HSE06 hybrid DFT run on CaMgGe4O10 (Pmc21) (remark: doubtful: it includes the strain energy of another functional's geometry) finished: alloy formation enthalpy from the Pbam parent compounds CaGe2O5 and MgGe2O5 = 8.104 meV per atom